r2SCAN+rVV10 predicts that a free-standing (001) film of 6 cation layers cut from polar orthorhombic (Pca21) Hf0.5Zr0.5O2 (polar axis c, Hf and Zr in alternate planes, with 1 × (F⁻ added on the positive face and H⁺ added on the negative face) per 26 Å² cell) (remark: not checked against measurements) has an effective coordination number in cation layer 1 (counted from the polarization's positive face) of 5.3, an effective coordination number in cation layer 2 (counted from the polarization's positive face) of 6.9, an effective coordination number in cation layer 3 (counted from the polarization's positive face) of 6.8, an effective coordination number in cation layer 4 (counted from the polarization's positive face) of 6.8, an effective coordination number in cation layer 5 (counted from the polarization's positive face) of 6.7 and an effective coordination number in cation layer 6 (counted from the polarization's positive face) of 5.7. r2SCAN+rVV10 gives a free-standing ZrO2 slab (parent phase: polar orthorhombic Pca21, orientation: (110), cation layers: 8) (bulk P along [001], H2O surface density of 1 per 37 Å² on each of the two faces) (remark: not checked against measurements) an effective coordination number in cation layer 1 (counted from the surface, mean of both faces) of 5.9, an effective coordination number in cation layer 2 (counted from the surface, mean of both faces) of 6.5, an effective coordination number in cation layer 3 (counted from the surface, mean of both faces) of 6.7 and an effective coordination number in cation layer 4 (counted from the surface, mean of both faces) of 6.7. r2SCAN+rVV10 predicts that a freestanding GaN thin film with (10-10) orientation and 6 cation layers derived from the wurtzite structure (P63mc) (2 by 1 cell, each surface having taken up 2 HF for every 33 Å²) (remark: not checked against measurements) has an effective coordination number in cation layer 1 (counted from the surface, mean of both faces) of 4.0, an effective coordination number in cation layer 2 (counted from the surface, mean of both faces) of 4.0 and an effective coordination number in cation layer 3 (counted from the surface, mean of both faces) of 4.0. r2SCAN+rVV10 predicts that a free-standing (0001) film of 6 cation layers cut from hexagonal (P-3m1) La2O3 (indices based on a 3.9 × 3.9 × 6.1 Å unit cell, bare surfaces) (remark: not checked against measurements) has an effective coordination number in cation layer 1 (counted from the surface, mean of both faces) of 4.9, an effective coordination number in cation layer 2 (counted from the surface, mean of both faces) of 6.0 and an effective coordination number in cation layer 3 (counted from the surface, mean of both faces) of 6.0. r2SCAN+rVV10 gives a free-standing HfO2 slab (parent phase: polar orthorhombic Pca21, orientation: (011), cation layers: 8) (polar axis ∥ c, H2O adsorbed on both sides (4 per side per 37 Å² cell), the positive side losing 1 H⁺ per cell to the negative side) (remark: not checked against measurements) an effective coordination number in cation layer 1 (counted from the polarization's positive face) of 6.4, an effective coordination number in cation layer 2 (counted from the polarization's positive face) of 6.9, an effective coordination number in cation layer 3 (counted from the polarization's positive face) of 6.8, an effective coordination number in cation layer 4 (counted from the polarization's positive face) of 6.8, an effective coordination number in cation layer 5 (counted from the polarization's positive face) of 6.8 and an effective coordination number in cation layer 6 (counted from the polarization's positive face) of 6.8. r2SCAN+rVV10 predicts that a free-standing (100) film of 4 cation layers cut from body-centred tetragonal (P42/mnm) ZnO (indexed on a 5.5 × 5.5 × 3.3 Å cell, bare) (remark: not checked against measurements) has an effective coordination number in cation layer 1 (counted from the surface, mean of both faces) of 3.4 and an effective coordination number in cation layer 2 (counted from the surface, mean of both faces) of 3.9. r2SCAN+rVV10 gives a free-standing TiO2(100) thin film (rutile, P42/mnm, 6 cation layers) (2×2 cell, with 1 × (O replaced by 2 F) on each face per 54 Å² cell) (remark: not checked against measurements) an effective coordination number in cation layer 1 (counted from the face with the higher vacuum level) of 4.4, an effective coordination number in cation layer 2 (counted from the face with the higher vacuum level) of 5.7, an effective coordination number in cation layer 3 (counted from the face with the higher vacuum level) of 5.9, an effective coordination number in cation layer 4 (counted from the face with the higher vacuum level) of 5.9, an effective coordination number in cation layer 5 (counted from the face with the higher vacuum level) of 5.6 and an effective coordination number in cation layer 6 (counted from the face with the higher vacuum level) of 4.4. r2SCAN+rVV10 predicts that a free-standing (0001) film of 12 cation layers cut from layered hexagonal (P63/mmc) AlN (indexed on a 3.3 × 3.3 × 4.1 Å cell, bare) (remark: not checked against measurements) has an effective coordination number in cation layer 1 (counted from the surface, mean of both faces) of 3.9, an effective coordination number in cation layer 2 (counted from the surface, mean of both faces) of 4.6, an effective coordination number in cation layer 3 (counted from the surface, mean of both faces) of 4.7, an effective coordination number in cation layer 4 (counted from the surface, mean of both faces) of 4.7, an effective coordination number in cation layer 5 (counted from the surface, mean of both faces) of 4.7 and an effective coordination number in cation layer 6 (counted from the surface, mean of both faces) of 4.7. r2SCAN+rVV10 predicts that a free-standing (110) film of 8 cation layers cut from cubic (fluorite, Fm-3m) CeO2 (with 2 HF taken up on each face per 42 Å² cell) (remark: not checked against measurements; sensitive to the arrangement of H) has an effective coordination number in cation layer 1 (counted from the face with the higher vacuum level) of 6.2, an effective coordination number in cation layer 2 (counted from the face with the higher vacuum level) of 7.8, an effective coordination number in cation layer 3 (counted from the face with the higher vacuum level) of 8.0, an effective coordination number in cation layer 4 (counted from the face with the higher vacuum level) of 8.0, an effective coordination number in cation layer 5 (counted from the face with the higher vacuum level) of 8.0 and an effective coordination number in cation layer 6 (counted from the face with the higher vacuum level) of 8.0. r2SCAN+rVV10 predicts that a free-standing GeO2(100) thin film (rutile, P42/mnm, 5 cation layers) (bare surfaces) (remark: not checked against measurements) has an effective coordination number in cation layer 1 (counted from the surface, mean of both faces) of 4.8, an effective coordination number in cation layer 2 (counted from the surface, mean of both faces) of 6.0 and an effective coordination number in cation layer 3 (counted from the surface, mean of both faces) of 6.0. r2SCAN+rVV10 predicts that a free-standing (0001)-cut membrane of corundum-structured Al2O3 (R-3c) comprising 8 cationic layers (indexed using lattice parameters 4.8, 4.8 and 13.0 Å, applied biaxial strain of -2%, nothing adsorbed) (remark: not checked against measurements) has an effective coordination number in cation layer 1 (counted from the surface, mean of both faces) of 4.4, an effective coordination number in cation layer 2 (counted from the surface, mean of both faces) of 5.9, an effective coordination number in cation layer 3 (counted from the surface, mean of both faces) of 5.8 and an effective coordination number in cation layer 4 (counted from the surface, mean of both faces) of 5.8. r2SCAN+rVV10 gives a free-standing SnO2(110) thin film (rutile, P42/mnm, 4 cation layers) (uncapped, lattice free to relax in plane, pre-relaxation areas) (remark: not checked against measurements) an effective coordination number in cation layer 1 (counted from the surface, mean of both faces) of 5.3 and an effective coordination number in cation layer 2 (counted from the surface, mean of both faces) of 6.0.